Relaxed structures from a DFT study of Hf on Ge's site at the Lomer edge dislocation in Ge (Fd-3m)

They can include metastable forms and reference structures, such as a clean host or a free molecule. Learned potentials proposed many of the starting structures, and made any amorphous part.

The defect in the dipole's cell (Ge559Hf), relaxed in r2SCAN:
560
Lattice="19.962 -20.1924 -2.0262 19.9653 20.1924 1.9898 0 0 16.0607" pbc="T T T"
Ge 20.049 -18.033 -0.018
Ge 18.168 -16.551 -0.018
Ge 22.153 -16.588 -0.021
Ge 20.483 -12.272 -0.018
Ge 24.497 -12.271 -0.024
Ge 16.577 -12.211 -0.014
Ge 12.642 -12.084 -0.01
Ge 14.65 -10.766 -0.013
Ge 18.552 -10.795 -0.016
Ge 22.494 -10.822 -0.022
Ge 26.566 -10.848 -0.026
Ge 8.654 -6.775 -0.008
Ge 12.644 -6.776 -0.011
Ge 16.52 -6.613 -0.014
Ge 20.395 -6.494 -0.019
Ge 24.43 -6.453 -0.024
Ge 28.565 -6.309 -0.026
Ge 32.68 -6.314 -0.029
Ge 10.649 -5.478 -0.008
Ge 6.802 -5.259 -0.009
Ge 14.509 -5.271 -0.011
Ge 18.355 -5.062 -0.017
Ge 22.336 -5.036 -0.021
Ge 26.404 -4.958 -0.025
Ge 34.848 -4.971 -0.025
Ge 30.621 -4.779 -0.028
Ge 9.408 -1.309 -0.011
Ge 11.898 -1.318 -0.011
Ge 5.658 -0.802 -0.007
Ge 15.655 -0.827 -0.016
Ge 19.688 -0.75 -0.018
Ge 1.615 -0.74 -0.003
Ge 23.728 -0.695 -0.02
Ge 37.506 -0.702 -0.03
Ge 27.83 -0.553 -0.023
Ge 33.391 -0.555 -0.03
Ge 21.094 13.727 1.819
Ge 18.709 9.274 1.938
Ge 23.014 15.234 1.925
Ge 19.69 -19.443 1.989
Ge 22.332 -15.155 1.987
Ge 18.349 -15.132 1.99
Ge 20.389 -13.699 1.988
Ge 24.422 -13.737 1.984
Ge 16.51 -13.583 1.993
Ge 10.603 -9.421 1.998
Ge 14.643 -9.425 1.994
Ge 18.551 -9.401 1.992
Ge 22.496 -9.369 1.985
Ge 26.571 -9.344 1.982
Ge 30.615 -9.34 1.979
Ge 8.573 -8.102 2
Ge 12.631 -8.107 1.996
Ge 16.575 -7.984 1.993
Ge 20.482 -7.922 1.989
Ge 24.5 -7.921 1.984
Ge 28.588 -7.829 1.981
Ge 10.649 -4.176 1.998
Ge 6.885 -3.9 1.999
Ge 14.424 -3.91 1.996
Ge 18.174 -3.644 1.99
Ge 22.156 -3.602 1.987
Ge 26.272 -3.495 1.983
Ge 34.967 -3.503 1.976
Ge 30.619 -3.242 1.979
Ge 8.884 -2.594 1.998
Ge 12.423 -2.605 1.997
Ge 5.223 -2.198 2.003
Ge 16.099 -2.223 1.992
Ge 20.05 -2.158 1.99
Ge 24.071 -2.113 1.987
Ge 37.17 -2.135 1.972
Ge 28.242 -1.97 1.983
Ge 32.99 -1.976 1.976
Ge 8.283 1.978 2.001
Ge 13.014 1.962 1.994
Ge 4.108 2.118 2.005
Ge 17.185 2.106 1.989
Ge 21.207 2.154 1.987
Ge 25.154 2.223 1.986
Ge 36.062 2.218 1.974
Ge 28.828 2.61 1.982
Ge 32.376 2.6 1.98
Ge 10.646 3.24 1.997
Ge 6.306 3.498 2.001
Ge 14.982 3.484 1.992
Ge 19.099 3.596 1.99
Ge 23.08 3.645 1.99
Ge 26.822 3.918 1.986
Ge 34.38 3.901 1.978
Ge 30.604 4.178 1.981
Ge 8.617 7.827 1.999
Ge 12.663 7.82 1.995
Ge 16.713 7.859 1.962
Ge 20.774 7.917 1.978
Ge 24.595 8.048 2.01
Ge 28.568 8.119 1.988
Ge 10.642 9.332 1.997
Ge 14.679 9.326 1.986
Ge 26.558 9.444 1.995
Ge 30.59 9.432 1.982
Ge 24.76 13.587 1.992
Ge 16.867 13.706 2.004
Ge 18.997 15.102 1.992
Ge 22.618 9.51 2.07
Ge 20.047 -18.033 3.997
Ge 18.167 -16.55 3.996
Ge 22.152 -16.589 3.994
Ge 20.483 -12.271 3.996
Ge 24.497 -12.27 3.991
Ge 16.577 -12.212 4
Ge 12.643 -12.085 4.001
Ge 14.65 -10.766 4.001
Ge 18.552 -10.795 3.999
Ge 22.494 -10.822 3.993
Ge 26.567 -10.848 3.99
Ge 8.655 -6.774 4.007
Ge 12.644 -6.776 4.003
Ge 16.52 -6.613 4.001
Ge 20.394 -6.495 3.996
Ge 24.429 -6.453 3.991
Ge 28.565 -6.309 3.988
Ge 32.679 -6.315 3.985
Ge 10.65 -5.477 4.004
Ge 6.802 -5.259 4.008
Ge 14.509 -5.271 4.002
Ge 18.355 -5.061 3.998
Ge 22.336 -5.037 3.994
Ge 26.404 -4.958 3.99
Ge 34.848 -4.972 3.977
Ge 30.621 -4.78 3.986
Ge 9.408 -1.309 4.006
Ge 11.898 -1.318 4.005
Ge 5.658 -0.802 4.014
Ge 15.655 -0.826 3.999
Ge 19.687 -0.75 3.997
Ge 1.615 -0.741 4.014
Ge 23.727 -0.695 3.994
Ge 37.506 -0.702 3.974
Ge 27.83 -0.553 3.99
Ge 33.391 -0.555 3.982
Ge 13.426 0.55 4.002
Ge 7.882 0.564 4.01
Ge 3.771 0.701 4.013
Ge 17.529 0.69 3.998
Ge 21.569 0.746 3.995
Ge 25.6 0.824 3.993
Ge 35.624 0.814 3.978
Ge 29.356 1.318 3.987
Ge 31.851 1.31 3.986
Ge 10.644 4.774 4.005
Ge 14.849 4.943 4.002
Ge 6.435 4.96 4.009
Ge 18.92 5.029 3.997
Ge 22.892 5.066 3.994
Ge 26.724 5.288 3.989
Ge 34.464 5.265 3.984
Ge 30.598 5.482 3.987
Ge 8.592 6.309 4.007
Ge 12.694 6.302 4.004
Ge 16.819 6.433 4
Ge 20.851 6.498 3.997
Ge 24.71 6.64 3.991
Ge 28.599 6.78 3.989
Ge 32.598 6.775 3.985
Ge 18.76 10.579 3.998
Ge 14.692 10.82 4.003
Ge 26.494 10.803 3.991
Ge 22.303 11.084 3.994
Ge 16.803 12.198 4.002
Ge 24.513 12.217 3.992
Ge 12.686 12.357 4.004
Hf 20.108 12.795 3.996
Ge 19.141 16.569 3.998
Ge 23.12 16.578 3.996
Ge 21.229 18.042 3.995
Ge 22.618 9.509 5.917
Ge 19.684 -19.436 6.007
Ge 22.331 -15.153 6.001
Ge 18.348 -15.132 6.004
Ge 20.388 -13.698 6.003
Ge 24.422 -13.736 5.999
Ge 16.509 -13.583 6.007
Ge 10.638 -9.429 6.013
Ge 14.657 -9.428 6.009
Ge 18.556 -9.402 6.007
Ge 22.498 -9.37 6.001
Ge 26.571 -9.343 5.997
Ge 30.611 -9.336 5.994
Ge 8.625 -8.105 6.014
Ge 12.652 -8.106 6.01
Ge 16.584 -7.984 6.008
Ge 20.486 -7.922 6.004
Ge 24.5 -7.92 5.999
Ge 28.585 -7.827 5.996
Ge 10.649 -4.177 6.013
Ge 6.879 -3.896 6.016
Ge 14.424 -3.911 6.011
Ge 18.173 -3.644 6.005
Ge 22.156 -3.602 6.001
Ge 26.272 -3.495 5.997
Ge 34.966 -3.505 5.986
Ge 30.617 -3.242 5.993
Ge 8.883 -2.596 6.014
Ge 12.423 -2.606 6.013
Ge 5.239 -2.174 6.042
Ge 16.099 -2.224 6.007
Ge 20.049 -2.158 6.005
Ge 24.071 -2.113 6.001
Ge 37.168 -2.127 5.977
Ge 28.241 -1.969 5.997
Ge 32.989 -1.977 5.987
Ge 8.283 1.98 6.018
Ge 13.014 1.963 6.01
Ge 4.108 2.118 6.021
Ge 17.185 2.106 6.006
Ge 21.207 2.154 6.002
Ge 25.154 2.223 5.999
Ge 36.062 2.217 5.985
Ge 28.827 2.61 5.993
Ge 32.376 2.6 5.993
Ge 10.646 3.241 6.014
Ge 6.306 3.499 6.017
Ge 14.982 3.484 6.011
Ge 19.099 3.596 6.006
Ge 23.08 3.645 6
Ge 26.822 3.917 5.992
Ge 34.381 3.901 5.99
Ge 30.604 4.178 5.993
Ge 8.617 7.827 6.014
Ge 12.663 7.82 6.012
Ge 16.713 7.86 6.038
Ge 20.773 7.917 6.014
Ge 24.595 8.047 5.973
Ge 28.569 8.118 5.991
Ge 10.643 9.332 6.014
Ge 14.68 9.327 6.02
Ge 26.558 9.442 5.987
Ge 30.591 9.43 5.992
Ge 24.761 13.588 5.991
Ge 16.866 13.706 5.999
Ge 18.997 15.101 6.002
Ge 18.71 9.276 6.059
Ge 23.015 15.235 6.066
Ge 21.095 13.728 6.172
Ge 20.046 -18.026 8.012
Ge 22.151 -16.584 8.009
Ge 18.164 -16.547 8.012
Ge 20.486 -12.272 8.012
Ge 24.499 -12.27 8.007
Ge 16.582 -12.214 8.016
Ge 12.654 -12.091 8.018
Ge 10.64 -10.766 8.02
Ge 14.657 -10.767 8.016
Ge 18.555 -10.796 8.014
Ge 22.496 -10.822 8.008
Ge 26.569 -10.847 8.005
Ge 8.646 -6.774 8.021
Ge 12.641 -6.776 8.018
Ge 16.519 -6.614 8.016
Ge 20.394 -6.494 8.011
Ge 24.428 -6.453 8.007
Ge 28.56 -6.308 8.003
Ge 32.665 -6.309 8.001
Ge 10.643 -5.478 8.02
Ge 6.786 -5.261 8.022
Ge 14.507 -5.272 8.018
Ge 18.354 -5.061 8.013
Ge 22.335 -5.036 8.01
Ge 26.401 -4.957 8.006
Ge 34.824 -4.96 7.999
Ge 30.612 -4.776 8.002
Ge 9.408 -1.308 8.021
Ge 11.898 -1.319 8.021
Ge 5.666 -0.79 8.043
Ge 15.654 -0.827 8.015
Ge 19.687 -0.751 8.013
Ge 1.604 -0.736 8.032
Ge 23.727 -0.695 8.009
Ge 37.503 -0.699 7.988
Ge 27.829 -0.553 8.004
Ge 33.389 -0.557 7.995
Ge 13.425 0.55 8.018
Ge 7.888 0.57 8.031
Ge 3.768 0.701 8.03
Ge 17.529 0.689 8.013
Ge 21.57 0.745 8.009
Ge 25.6 0.824 8.006
Ge 35.621 0.815 7.99
Ge 29.356 1.318 8
Ge 31.85 1.31 7.999
Ge 10.645 4.777 8.021
Ge 14.84 4.931 8.029
Ge 6.435 4.961 8.024
Ge 18.92 5.026 8.015
Ge 22.9 5.058 8.01
Ge 26.72 5.292 7.99
Ge 34.464 5.262 7.999
Ge 30.597 5.483 7.999
Ge 8.593 6.309 8.022
Ge 12.694 6.302 8.022
Ge 16.809 6.413 8.038
Ge 20.862 6.485 8.015
Ge 24.704 6.647 7.979
Ge 28.597 6.783 7.998
Ge 32.599 6.773 7.998
Ge 14.688 10.841 8.02
Ge 18.761 10.812 8.012
Ge 22.698 10.78 8.009
Ge 26.582 10.77 8.003
Ge 24.66 12.22 8.004
Ge 16.763 12.259 8.021
Ge 12.677 12.362 8.02
Ge 19.125 16.572 8.01
Ge 21.217 18.047 8.013
Ge 20.781 12.264 8.097
Ge 23.14 16.626 8.063
Ge 19.683 -19.435 10.018
Ge 22.332 -15.153 10.018
Ge 18.35 -15.132 10.022
Ge 20.39 -13.699 10.019
Ge 24.424 -13.736 10.014
Ge 16.512 -13.584 10.025
Ge 10.641 -9.429 10.027
Ge 14.658 -9.428 10.024
Ge 18.557 -9.402 10.022
Ge 22.498 -9.37 10.016
Ge 26.571 -9.343 10.012
Ge 30.611 -9.335 10.01
Ge 8.628 -8.104 10.029
Ge 12.654 -8.106 10.026
Ge 16.584 -7.984 10.024
Ge 20.486 -7.922 10.019
Ge 24.5 -7.92 10.014
Ge 28.584 -7.827 10.011
Ge 10.644 -4.178 10.027
Ge 6.876 -3.9 10.029
Ge 14.423 -3.912 10.026
Ge 18.173 -3.645 10.02
Ge 22.156 -3.602 10.017
Ge 26.271 -3.494 10.013
Ge 34.954 -3.494 10.007
Ge 30.612 -3.239 10.009
Ge 8.878 -2.596 10.027
Ge 12.42 -2.61 10.026
Ge 5.208 -2.205 10.034
Ge 16.098 -2.225 10.022
Ge 20.049 -2.158 10.02
Ge 24.071 -2.112 10.017
Ge 37.148 -2.105 10.003
Ge 28.24 -1.966 10.013
Ge 32.981 -1.969 10.007
Ge 8.291 1.988 10.032
Ge 13.011 1.958 10.029
Ge 4.105 2.121 10.036
Ge 17.186 2.104 10.022
Ge 21.209 2.152 10.017
Ge 25.158 2.221 10.014
Ge 36.063 2.211 10.004
Ge 28.826 2.613 10.003
Ge 32.375 2.598 10.007
Ge 10.649 3.244 10.03
Ge 6.307 3.5 10.032
Ge 14.979 3.477 10.033
Ge 19.102 3.593 10.021
Ge 23.085 3.64 10.017
Ge 26.821 3.921 9.999
Ge 34.382 3.897 10.007
Ge 30.605 4.179 10.006
Ge 8.621 7.829 10.03
Ge 12.672 7.824 10.028
Ge 16.755 7.909 10.024
Ge 20.772 7.914 10.02
Ge 24.667 7.978 10.015
Ge 28.591 8.106 10.011
Ge 10.648 9.334 10.028
Ge 14.687 9.337 10.027
Ge 18.759 9.36 10.022
Ge 22.699 9.395 10.019
Ge 26.587 9.429 10.011
Ge 24.742 13.586 10.013
Ge 16.833 13.734 10.025
Ge 22.915 15.146 10.025
Ge 18.923 15.155 10.029
Ge 20.868 13.712 10.061
Ge 20.047 -18.033 12.029
Ge 22.152 -16.588 12.024
Ge 18.167 -16.55 12.029
Ge 20.485 -12.272 12.027
Ge 24.5 -12.27 12.022
Ge 16.581 -12.213 12.032
Ge 12.654 -12.09 12.033
Ge 10.64 -10.765 12.035
Ge 14.657 -10.767 12.032
Ge 18.555 -10.795 12.03
Ge 22.496 -10.822 12.024
Ge 26.569 -10.847 12.02
Ge 8.646 -6.774 12.038
Ge 12.64 -6.776 12.034
Ge 16.518 -6.614 12.032
Ge 20.394 -6.494 12.026
Ge 24.428 -6.453 12.022
Ge 28.56 -6.307 12.019
Ge 32.665 -6.309 12.016
Ge 10.643 -5.478 12.035
Ge 6.786 -5.26 12.038
Ge 14.507 -5.272 12.033
Ge 18.354 -5.061 12.028
Ge 22.334 -5.036 12.025
Ge 26.401 -4.957 12.021
Ge 34.824 -4.96 12.014
Ge 30.612 -4.776 12.017
Ge 9.407 -1.31 12.035
Ge 11.896 -1.325 12.034
Ge 5.665 -0.79 12.025
Ge 15.654 -0.829 12.03
Ge 19.689 -0.751 12.028
Ge 1.603 -0.736 12.04
Ge 23.729 -0.693 12.025
Ge 37.501 -0.698 12.017
Ge 27.831 -0.551 12.022
Ge 33.385 -0.553 12.017
Ge 13.422 0.541 12.032
Ge 7.887 0.569 12.033
Ge 3.767 0.701 12.041
Ge 17.53 0.687 12.028
Ge 21.572 0.745 12.025
Ge 25.604 0.826 12.023
Ge 35.619 0.817 12.017
Ge 29.349 1.327 12.018
Ge 31.846 1.315 12.019
Ge 10.648 4.778 12.037
Ge 14.855 4.949 12.032
Ge 6.437 4.962 12.039
Ge 18.923 5.028 12.028
Ge 22.901 5.055 12.025
Ge 26.746 5.265 12.02
Ge 34.469 5.26 12.015
Ge 30.606 5.477 12.017
Ge 8.595 6.31 12.037
Ge 12.699 6.305 12.035
Ge 16.83 6.444 12.031
Ge 20.862 6.487 12.027
Ge 24.736 6.607 12.022
Ge 28.607 6.775 12.019
Ge 32.605 6.771 12.015
Ge 14.688 10.843 12.033
Ge 18.757 10.814 12.029
Ge 22.698 10.793 12.024
Ge 26.589 10.766 12.021
Ge 24.667 12.217 12.022
Ge 16.757 12.265 12.031
Ge 20.768 12.265 12.026
Ge 12.675 12.363 12.035
Ge 19.102 16.604 12.029
Ge 23.096 16.566 12.026
Ge 21.211 18.043 12.026
Ge 19.69 -19.443 14.037
Ge 22.331 -15.155 14.033
Ge 18.349 -15.132 14.037
Ge 20.389 -13.699 14.034
Ge 24.422 -13.737 14.029
Ge 16.509 -13.583 14.04
Ge 10.638 -9.429 14.042
Ge 14.657 -9.427 14.04
Ge 18.556 -9.401 14.038
Ge 22.498 -9.369 14.031
Ge 26.571 -9.343 14.028
Ge 30.611 -9.336 14.025
Ge 8.624 -8.105 14.045
Ge 12.651 -8.106 14.041
Ge 16.583 -7.984 14.039
Ge 20.486 -7.922 14.035
Ge 24.5 -7.92 14.03
Ge 28.585 -7.827 14.026
Ge 10.647 -4.179 14.044
Ge 6.878 -3.897 14.044
Ge 14.424 -3.912 14.041
Ge 18.173 -3.645 14.036
Ge 22.157 -3.602 14.032
Ge 26.272 -3.494 14.028
Ge 34.965 -3.504 14.027
Ge 30.617 -3.241 14.026
Ge 8.882 -2.597 14.043
Ge 12.422 -2.609 14.043
Ge 5.237 -2.175 14.026
Ge 16.099 -2.225 14.038
Ge 20.05 -2.158 14.036
Ge 24.072 -2.112 14.033
Ge 37.167 -2.126 14.028
Ge 28.242 -1.968 14.029
Ge 32.988 -1.976 14.025
Ge 8.283 1.979 14.045
Ge 13.01 1.957 14.034
Ge 4.108 2.118 14.05
Ge 17.186 2.104 14.034
Ge 21.209 2.152 14.033
Ge 25.158 2.221 14.032
Ge 36.061 2.217 14.024
Ge 28.826 2.613 14.033
Ge 32.374 2.601 14.028
Ge 10.646 3.24 14.042
Ge 6.306 3.499 14.046
Ge 14.979 3.476 14.031
Ge 19.102 3.593 14.035
Ge 23.085 3.64 14.033
Ge 26.821 3.921 14.04
Ge 34.38 3.902 14.026
Ge 30.604 4.181 14.029
Ge 8.621 7.828 14.045
Ge 12.673 7.824 14.042
Ge 16.755 7.909 14.038
Ge 20.772 7.914 14.033
Ge 24.667 7.978 14.029
Ge 28.591 8.106 14.028
Ge 10.648 9.334 14.043
Ge 14.687 9.337 14.039
Ge 18.759 9.36 14.037
Ge 22.699 9.395 14.028
Ge 26.587 9.43 14.031
Ge 24.742 13.586 14.03
Ge 16.833 13.734 14.038
Ge 20.868 13.711 13.992
Ge 22.915 15.146 14.026
Ge 18.923 15.154 14.027
Ge 13.426 0.55 16.046
Ge 17.53 0.689 16.043
Ge 21.57 0.745 16.041
Ge 25.601 0.824 16.04
Ge 35.624 0.814 16.03
Ge 29.357 1.318 16.036
Ge 31.851 1.31 16.034
Ge 10.644 4.774 16.05
Ge 14.839 4.93 16.034
Ge 18.92 5.026 16.041
Ge 22.9 5.058 16.039
Ge 26.72 5.293 16.049
Ge 34.463 5.266 16.033
Ge 30.596 5.484 16.037
Ge 12.694 6.301 16.047
Ge 16.808 6.412 16.023
Ge 20.862 6.485 16.039
Ge 28.597 6.784 16.042
Ge 32.597 6.776 16.033
Ge 14.688 10.841 16.046
Ge 18.761 10.811 16.047
Ge 22.698 10.78 16.039
Ge 26.582 10.77 16.039
Ge 24.659 12.22 16.04
Ge 16.763 12.259 16.042
Ge 20.781 12.263 15.955
Ge 12.677 12.362 16.049
Ge 19.124 16.572 16.046
Ge 23.138 16.625 15.989
Ge 21.217 18.048 16.038
Ge 7.881 0.564 16.054
Ge 3.771 0.7 16.057
Ge 6.435 4.96 16.054
Ge 8.592 6.308 16.052
Ge 24.704 6.648 16.064
